| Formula | Case | Method | Remark | Result |
|---|---|---|---|---|
| cluster of 6 silver atoms on an octahedrally coordinated (1T) SnS2 monolayer | lowest heaped or upright form | r2SCAN+rVV10 | - | d_min(Ag-Ag) in the cluster 2.68 angstrom; nearest-neighbour distance to surface S 2.49 angstrom; net Bader charge of the cluster 1.09 e; net spin magnetization of the cluster by Hirshfeld partitioning 0.0 μ_B; cluster–substrate binding energy excluding the relaxation of the detached cluster (positive = bound) 4.33 eV |
| a 6-atom Ag cluster on α-cristobalite SiO2(101) with 2.4 OSiMe3 and 2.4 OH per nm² | lowest flat-lying form | r2SCAN+rVV10 | a lower flat form between the capping groups may have been missed; the flat form isn't level | d_min(Ag-Ag) in the cluster 2.65 angstrom; nearest-neighbour distance to surface H 2.46 angstrom; net Bader charge of the cluster 0.07 e; net spin magnetization of the cluster by Hirshfeld partitioning 0.0 μ_B; cluster–substrate binding energy excluding the relaxation of the detached cluster (positive = bound) 0.84 eV |